crystal & space group & case & method & lowest optical phonon frequency at Γ (imaginary shown as negative) [cm⁻¹] \\
\hline
rutile ruthenium(IV) oxide & - & - & GGA-PBE & 181.7 \\
MgNiSe2 & Cm & - & PET-OMat-S (machine-learned potential) & 39.55 \\
HfWO5 & I4mm & - & CHGNet 0.3.0 (machine-learned potential) & -149.4 \\
MoSiC2 & P6_3mc & - & PET-MAD-S 1.6 (machine-learned potential) & 85.10 \\
CuPt-ordered In0.5Ga0.5Sb & - & at 4 gigapascals & MACE-MPA-0 (machine-learned potential) & 31.89 \\
NiAs-type titanium arsenide & - & under biaxial strain of +1.6% in the (0001) plane & PET-MAD-S 1.6 (machine-learned potential) & 184.6 \\
gallium phosphide & - & under biaxial strain of -2% in the (110) plane & GGA-PBEsol & 364.3 \\
VTa2NbO8 & Cmm2 & - & SevenNet-0 (machine-learned potential) & 68.72 \\
Ti2Si3C5 & P3m1 & at 10 gigapascals & GGA-PBEsol & 76.74 \\
Ga6ScLuN8 & C2/m & - & PET-OMat-S (machine-learned potential) & -158.8 \\
Pd2NCl & P-4m2 & - & GGA-PBEsol & 114.8 \\
ordered In0.5Ga0.5Se & P-6m2 & - & PBE+D3(BJ) & 18.16 \\